Relaxed structures from a DFT study of Te on P's site at the In core of the 90° Shockley partial in InP (F-43m)

They can include metastable forms and reference structures, such as a clean host or a free molecule. Learned potentials proposed many of the starting structures, and made any amorphous part.

The defect in the dipole's cell (In288P287Te, charge +1), relaxed in r2SCAN:
576
Lattice="20.4103 -20.5032 0.021 22.9027 20.5032 -0.0398 0 0 16.707" pbc="T T T"
In 23.584 -16.616 0.03
P 11.42 -10.675 0.023
P 21.138 -7.257 0.002
P 28.303 -7.262 0.001
In 8.97 -6.421 0.033
In 23.548 -6.396 0
In 30.703 -6.43 0.023
P 30.781 -3.865 0.009
P 37.691 -3.931 -0.001
P 23.697 -3.835 -0.004
In 3.965 -2.989 0.005
In 18.939 -2.984 -0.002
P 19.372 -0.451 -0.007
In 1.056 0.431 0.022
P 36.874 2.934 -0.008
P 22.075 2.991 -0.011
In 17.386 3.906 -0.005
In 24.491 3.865 -0.013
P 17.444 6.447 0.005
P 24.6 6.42 -0.006
P 31.884 6.357 0.039
In 34.307 7.245 -0.007
In 19.836 7.284 -0.004
In 27.02 7.261 0
P 12.65 9.798 -0.014
P 19.842 9.834 0.003
P 27.053 9.823 -0.005
In 15.045 10.629 0.032
In 22.237 10.692 -0.009
In 29.474 10.671 0.009
P 29.444 13.237 -0.013
P 22.181 13.25 -0.015
In 17.391 14.025 -0.004
In 24.584 14.1 -0.02
In 19.635 17.492 -0.032
P 8.89 -3.859 0.061
P 3.487 -0.447 0.091
In 31.866 3.778 0.113
P 15.006 13.176 0.088
In 8.33 0.504 0.243
In 14.586 0.601 0.196
In 33.183 -3.089 0.289
P 33.931 -0.618 0.902
In 12.103 0.6 1.458
P 36.003 -0.631 1.742
P 12.767 -3.724 1.938
In 12.683 -6.306 2.033
P 30.052 -0.499 2.006
In 25.392 0.447 1.99
In 40.825 0.45 2.044
P 11.428 3.034 2.013
In 13.791 3.945 2.05
In 9.068 7.292 2.034
In 23.221 17.505 2.049
P 17.615 -17.505 2.089
In 20.022 -16.641 2.098
P 19.908 -14.089 2.093
P 27.082 -14.041 2.069
In 15.028 -13.267 2.098
In 22.309 -13.224 2.099
P 15.038 -10.688 2.094
P 22.283 -10.672 2.089
P 29.449 -10.672 2.077
In 31.86 -9.896 2.088
In 10.221 -9.784 2.121
In 17.464 -9.823 2.095
In 24.685 -9.818 2.086
P 31.845 -7.359 2.093
P 17.52 -7.257 2.1
P 24.722 -7.264 2.085
P 10.246 -7.198 2.119
In 19.946 -6.401 2.093
In 27.121 -6.419 2.085
P 27.228 -3.862 2.076
P 5.22 -3.817 2.106
P 20.103 -3.841 2.098
In 36.513 -3.143 2.102
In 22.528 -2.965 2.08
In 29.623 -3.039 2.094
In 15.296 -2.928 2.061
P 15.92 -0.442 2.124
P 22.952 -0.425 2.058
In 18.293 0.429 2.11
In 4.771 0.459 2.131
P 4.389 2.998 2.067
P 18.511 2.985 2.083
P 25.711 2.993 2.062
In 35.541 3.718 2.079
In 28.164 3.823 2.072
In 6.75 3.925 2.052
In 20.904 3.856 2.083
P 35.508 6.314 2.069
P 21.007 6.413 2.086
P 28.244 6.39 2.082
P 13.842 6.477 2.082
In 30.677 7.233 2.133
In 16.248 7.264 2.094
In 23.407 7.28 2.084
P 16.245 9.809 2.115
P 23.438 9.84 2.082
P 30.708 9.815 2.098
In 18.636 10.66 2.094
In 25.847 10.695 2.081
P 18.583 13.213 2.094
P 25.812 13.259 2.071
In 20.968 14.082 2.076
In 28.228 14.119 2.076
P 20.835 16.638 2.056
P 22.815 20.05 2.062
In 34.225 -6.54 2.223
In 7.641 -2.93 2.157
P 7.221 -0.389 2.306
P 33.033 2.882 2.251
P 34.165 -4.002 2.41
In 32.353 0.414 2.652
P 12.323 -0.418 3.851
In 28.831 0.428 4.038
In 37.074 0.424 3.991
In 11.653 -2.883 4.092
P 26.448 -0.438 4.13
P 39.552 -0.441 4.06
P 14.926 2.973 4.12
P 36.845 2.967 4.149
P 7.877 3.104 4.144
In 39.281 3.84 4.131
In 10.269 3.941 4.113
P 10.258 6.481 4.119
P 24.437 16.648 4.141
In 19.635 17.524 4.132
P 21.223 -17.515 4.179
In 23.619 -16.65 4.187
P 16.273 -14.104 4.179
P 23.503 -14.099 4.179
In 18.692 -13.243 4.18
In 25.896 -13.238 4.176
P 11.426 -10.689 4.199
P 18.676 -10.685 4.177
P 25.852 -10.69 4.175
In 28.25 -9.867 4.171
In 13.837 -9.77 4.173
In 21.088 -9.823 4.178
P 21.141 -7.267 4.175
P 28.249 -7.327 4.175
P 13.867 -7.185 4.155
In 30.661 -6.592 4.187
In 16.317 -6.365 4.184
In 23.546 -6.399 4.17
In 9.033 -6.247 4.197
P 30.641 -4.069 4.166
P 37.702 -3.906 4.204
P 16.438 -3.801 4.193
P 23.689 -3.844 4.166
P 9.072 -3.637 4.202
In 3.934 -2.987 4.186
In 18.906 -2.962 4.179
In 26.093 -2.984 4.161
P 3.532 -0.443 4.167
P 19.37 -0.432 4.238
In 1.125 0.439 4.151
In 14.723 0.402 4.196
In 21.8 0.439 4.178
P 29.357 2.947 4.183
P 22.09 2.99 4.166
In 17.316 3.833 4.163
In 24.507 3.858 4.155
P 31.88 6.349 4.244
P 17.41 6.391 4.18
P 24.618 6.42 4.165
In 19.805 7.25 4.173
In 34.31 7.228 4.165
In 12.656 7.291 4.169
In 27.036 7.279 4.166
P 12.641 9.829 4.174
P 19.829 9.806 4.177
P 27.081 9.849 4.164
In 15.051 10.614 4.212
In 22.223 10.676 4.171
In 29.502 10.728 4.175
P 22.175 13.234 4.163
P 29.51 13.313 4.158
In 17.392 14.041 4.188
In 24.575 14.091 4.157
In 31.849 3.77 4.333
P 15.025 13.152 4.265
In 8.36 0.589 4.42
In 32.927 -3.126 4.49
P 32.252 -0.637 5.127
In 10.859 0.591 5.657
P 30.174 -0.632 5.949
P 36.114 -0.506 6.135
In 40.811 0.434 6.144
In 29.583 -3.125 6.239
In 25.364 0.462 6.246
P 11.436 3.04 6.176
In 20.893 3.842 6.249
In 13.827 3.861 6.222
In 28.13 3.855 6.244
P 13.836 6.416 6.239
In 9.067 7.279 6.22
P 25.802 13.24 6.242
In 20.971 14.092 6.248
In 28.214 14.101 6.239
P 20.832 16.652 6.224
In 23.218 17.523 6.226
P 22.844 20.073 6.191
P 17.596 -17.517 6.26
In 20.012 -16.657 6.265
P 19.899 -14.101 6.269
P 27.08 -14.06 6.273
In 15.07 -13.222 6.268
In 22.305 -13.243 6.267
P 15.055 -10.657 6.256
P 22.275 -10.686 6.267
P 29.449 -10.679 6.26
In 31.854 -9.877 6.288
In 10.219 -9.773 6.281
In 17.48 -9.812 6.263
In 24.672 -9.821 6.258
P 17.534 -7.254 6.256
P 24.706 -7.27 6.263
P 31.844 -7.338 6.299
P 10.236 -7.185 6.278
In 19.957 -6.399 6.261
In 27.109 -6.447 6.265
In 12.676 -6.302 6.264
P 27.191 -3.894 6.261
P 5.199 -3.847 6.261
P 20.11 -3.845 6.255
P 12.746 -3.716 6.271
In 36.505 -3.053 6.276
In 22.534 -2.974 6.258
In 7.611 -2.93 6.263
In 15.255 -2.911 6.302
P 6.973 -0.446 6.316
P 22.96 -0.437 6.263
In 4.611 0.432 6.295
In 18.127 0.435 6.309
P 4.38 2.988 6.255
P 18.486 2.979 6.256
P 25.692 3.006 6.254
In 35.634 3.84 6.278
In 6.753 3.896 6.255
P 21.001 6.402 6.258
P 28.234 6.415 6.262
P 35.558 6.399 6.254
In 16.232 7.246 6.27
In 23.404 7.266 6.251
In 30.664 7.264 6.307
P 16.242 9.795 6.297
P 23.434 9.827 6.255
P 30.703 9.839 6.27
In 18.635 10.647 6.265
In 25.844 10.679 6.252
P 18.593 13.198 6.266
In 34.235 -6.532 6.368
P 15.664 -0.375 6.418
P 33.216 2.937 6.432
P 34.189 -3.988 6.486
In 33.838 0.461 6.824
P 10.577 -0.433 8.033
In 29.131 0.435 8.19
In 37.352 0.402 8.165
In 25.888 -13.188 8.34
P 25.871 -10.643 8.347
In 28.277 -9.814 8.343
P 13.9 -7.232 8.325
In 16.34 -6.396 8.349
P 16.492 -3.843 8.343
P 23.697 -3.835 8.35
In 18.937 -2.983 8.35
In 26.103 -2.958 8.343
In 11.275 -2.903 8.258
P 39.736 -0.458 8.273
P 19.37 -0.45 8.344
P 26.646 -0.431 8.26
In 21.774 0.443 8.329
P 36.874 2.933 8.345
P 7.933 2.982 8.316
P 22.075 2.991 8.342
P 29.392 2.976 8.311
P 15.003 3.109 8.336
In 10.295 3.895 8.275
In 17.381 3.903 8.349
In 24.491 3.866 8.34
In 39.284 3.854 8.321
P 10.255 6.441 8.3
P 24.601 6.421 8.347
In 34.307 7.244 8.344
In 12.658 7.25 8.325
In 19.834 7.282 8.349
P 12.648 9.791 8.339
P 27.054 9.826 8.347
In 22.237 10.692 8.343
P 29.441 13.246 8.336
P 22.183 13.251 8.337
In 17.39 14.023 8.349
In 24.586 14.103 8.33
P 24.454 16.661 8.313
In 19.636 17.49 8.321
P 21.212 -17.517 8.355
In 23.606 -16.648 8.354
P 16.277 -14.091 8.36
P 23.507 -14.091 8.354
In 18.696 -13.234 8.358
P 11.422 -10.677 8.37
P 18.674 -10.674 8.357
In 13.845 -9.803 8.351
In 21.087 -9.815 8.353
P 21.138 -7.257 8.355
P 28.303 -7.262 8.353
In 8.953 -6.375 8.364
In 23.548 -6.395 8.354
In 30.703 -6.43 8.375
P 30.781 -3.864 8.362
P 37.691 -3.932 8.352
P 8.858 -3.817 8.363
In 3.959 -2.975 8.355
P 3.525 -0.436 8.421
In 1.098 0.432 8.351
In 8.182 0.406 8.361
P 17.443 6.445 8.357
P 31.884 6.357 8.391
In 27.021 7.264 8.353
P 19.842 9.833 8.356
In 15.042 10.625 8.385
In 29.473 10.681 8.36
P 15.005 13.173 8.441
In 31.865 3.779 8.466
In 33.184 -3.089 8.642
In 14.559 0.597 8.551
P 33.93 -0.618 9.256
In 12.069 0.595 9.817
P 36.003 -0.63 10.095
P 12.764 -3.723 10.275
In 25.392 0.447 10.343
P 17.615 -17.505 10.439
In 20.022 -16.64 10.44
P 19.908 -14.089 10.443
P 27.08 -14.04 10.413
In 15.028 -13.267 10.45
In 22.31 -13.224 10.434
P 15.037 -10.687 10.445
P 22.283 -10.672 10.438
P 29.448 -10.672 10.428
In 31.86 -9.896 10.44
In 17.464 -9.823 10.447
In 24.685 -9.818 10.442
P 31.845 -7.359 10.445
P 24.722 -7.264 10.44
P 10.245 -7.198 10.437
In 19.946 -6.401 10.445
In 27.121 -6.42 10.438
In 12.683 -6.303 10.38
P 27.228 -3.862 10.429
P 20.102 -3.841 10.45
In 22.527 -2.965 10.433
In 29.623 -3.039 10.447
In 15.294 -2.929 10.409
P 30.052 -0.499 10.359
P 22.952 -0.426 10.41
In 40.825 0.45 10.385
P 4.389 3 10.421
P 11.423 3.037 10.37
P 18.511 2.985 10.436
P 25.711 2.993 10.415
In 35.541 3.718 10.432
In 28.164 3.823 10.425
In 6.751 3.925 10.36
In 13.788 3.943 10.4
In 20.903 3.856 10.436
P 35.508 6.314 10.421
P 21.007 6.412 10.439
P 28.244 6.39 10.434
P 13.841 6.476 10.434
In 9.066 7.293 10.375
In 16.247 7.263 10.446
In 23.407 7.28 10.437
P 23.437 9.84 10.435
P 30.708 9.815 10.446
In 18.635 10.66 10.446
In 25.847 10.695 10.434
P 18.583 13.212 10.447
P 25.812 13.259 10.424
In 20.968 14.082 10.428
In 28.227 14.12 10.427
P 20.835 16.638 10.411
In 23.221 17.505 10.4
P 22.814 20.049 10.379
In 10.22 -9.783 10.462
P 17.52 -7.257 10.452
P 5.221 -3.817 10.456
In 36.513 -3.143 10.455
In 7.644 -2.929 10.48
P 15.918 -0.442 10.467
In 18.291 0.429 10.46
In 4.771 0.46 10.476
In 30.677 7.233 10.484
P 16.245 9.808 10.469
In 34.226 -6.54 10.575
P 7.222 -0.386 10.57
P 33.032 2.882 10.603
P 34.165 -4.002 10.763
In 32.352 0.414 11.005
P 12.343 -0.427 12.213
In 37.076 0.425 12.343
In 11.684 -2.895 12.443
P 39.556 -0.439 12.408
In 28.831 0.428 12.391
P 21.214 -17.514 12.528
In 23.597 -16.62 12.51
P 16.273 -14.104 12.532
P 23.497 -14.077 12.526
In 18.692 -13.243 12.53
In 25.902 -13.247 12.526
P 11.424 -10.687 12.546
P 18.676 -10.684 12.53
P 25.854 -10.697 12.529
In 28.25 -9.867 12.521
In 13.836 -9.772 12.524
In 21.088 -9.824 12.528
P 21.141 -7.267 12.528
P 28.248 -7.327 12.527
P 13.866 -7.186 12.503
In 30.661 -6.592 12.54
In 16.317 -6.366 12.536
In 23.546 -6.4 12.525
In 9.046 -6.294 12.525
P 30.641 -4.069 12.519
P 16.438 -3.802 12.542
P 23.689 -3.844 12.52
P 9.1 -3.682 12.508
In 3.94 -3.002 12.534
In 18.907 -2.963 12.531
In 26.093 -2.984 12.515
P 3.492 -0.453 12.493
P 26.448 -0.438 12.483
In 1.084 0.437 12.477
In 14.741 0.403 12.546
In 21.8 0.439 12.53
In 8.538 0.667 12.508
P 29.358 2.947 12.536
P 14.927 2.974 12.472
P 22.09 2.989 12.518
P 36.845 2.968 12.502
P 7.884 3.144 12.468
In 17.317 3.834 12.516
In 39.281 3.84 12.482
In 24.507 3.856 12.508
In 10.281 3.981 12.459
P 17.41 6.391 12.533
P 24.617 6.419 12.518
P 10.261 6.51 12.471
In 19.805 7.25 12.526
In 34.31 7.229 12.516
In 12.664 7.301 12.521
In 27.035 7.275 12.518
P 12.644 9.837 12.527
P 19.828 9.806 12.53
P 27.079 9.845 12.517
In 22.222 10.675 12.523
In 29.502 10.717 12.526
P 22.172 13.233 12.516
P 29.51 13.301 12.508
In 17.394 14.043 12.541
In 24.572 14.088 12.507
P 24.438 16.647 12.497
In 19.635 17.525 12.485
P 37.702 -3.905 12.557
P 19.37 -0.433 12.587
P 31.88 6.348 12.596
In 15.054 10.618 12.565
P 15.027 13.156 12.618
In 31.849 3.769 12.686
In 32.927 -3.126 12.843
P 32.253 -0.637 13.481
In 10.902 0.606 14.016
P 30.175 -0.632 14.302
P 36.118 -0.504 14.489
In 40.805 0.434 14.498
P 11.43 3.06 14.527
P 22.84 20.076 14.544
P 17.593 -17.517 14.614
In 20.006 -16.654 14.618
P 19.896 -14.099 14.622
P 27.082 -14.081 14.627
In 15.07 -13.223 14.621
In 22.3 -13.236 14.62
P 15.054 -10.657 14.609
P 22.274 -10.681 14.62
P 29.447 -10.675 14.614
In 31.853 -9.876 14.642
In 10.222 -9.784 14.634
In 17.48 -9.813 14.617
In 24.675 -9.824 14.612
P 17.533 -7.254 14.61
P 24.707 -7.272 14.616
P 10.239 -7.195 14.631
In 19.956 -6.4 14.615
In 27.109 -6.447 14.618
In 12.68 -6.313 14.618
P 5.199 -3.884 14.615
P 27.191 -3.895 14.615
P 20.11 -3.846 14.609
P 12.758 -3.725 14.628
In 7.682 -3.221 14.608
In 29.584 -3.125 14.592
In 36.504 -3.052 14.629
In 22.533 -2.974 14.611
P 22.959 -0.437 14.616
In 4.327 0.545 14.645
In 25.364 0.461 14.6
P 18.488 2.98 14.609
P 25.692 3.005 14.607
P 4.347 3.068 14.609
In 20.894 3.841 14.602
In 35.634 3.841 14.632
In 6.765 3.869 14.603
In 13.833 3.862 14.575
In 28.13 3.853 14.598
P 13.837 6.417 14.592
P 21 6.4 14.612
P 28.233 6.413 14.616
P 35.557 6.401 14.607
In 16.234 7.247 14.623
In 9.062 7.284 14.574
In 23.403 7.262 14.605
P 23.429 9.822 14.609
P 30.703 9.834 14.623
In 18.635 10.647 14.619
In 25.84 10.666 14.605
P 18.593 13.199 14.619
P 25.788 13.226 14.596
In 20.97 14.092 14.601
In 28.202 14.058 14.593
P 20.832 16.653 14.578
In 23.217 17.524 14.579
P 31.843 -7.337 14.653
In 34.235 -6.531 14.721
In 15.268 -2.914 14.656
Te 6.953 -0.453 14.667
In 18.137 0.435 14.662
In 30.664 7.26 14.66
P 16.242 9.796 14.65
P 34.189 -3.987 14.84
P 15.675 -0.377 14.77
P 33.217 2.938 14.785
In 33.84 0.462 15.177
P 10.607 -0.444 16.373
In 29.131 0.435 16.545
In 37.354 0.402 16.521
In 11.301 -2.926 16.623
P 39.74 -0.455 16.633
P 26.646 -0.432 16.614
In 10.317 3.929 16.637
P 21.204 -17.516 16.712
P 16.277 -14.09 16.714
P 23.501 -14.069 16.715
In 18.695 -13.233 16.714
In 25.894 -13.197 16.697
P 18.674 -10.674 16.711
P 25.873 -10.65 16.7
In 13.845 -9.805 16.706
In 21.087 -9.816 16.709
In 28.277 -9.814 16.7
P 13.9 -7.235 16.683
In 16.341 -6.398 16.704
P 16.494 -3.844 16.702
In 26.103 -2.958 16.697
In 21.775 0.443 16.683
P 7.948 3.021 16.696
P 29.392 2.976 16.665
P 15.008 3.114 16.69
In 39.285 3.855 16.677
P 10.259 6.464 16.655
In 12.666 7.26 16.68
P 24.456 16.66 16.664
